Computed values

- a Si dangling bond (backed by three Si) near the interface of SiO2 on Si(001) under 1.5% biaxial compression, 0.9 Å into the Si from interface 2: r2SCAN meta-GGA (remark: one site in one model; shallow levels aren't counted) stable defect charge at EF − EV = 0, with EV that of Si 0.00 e, stable defect charge at the n-type limit of the Si gap (EF = E_CBM) -1 e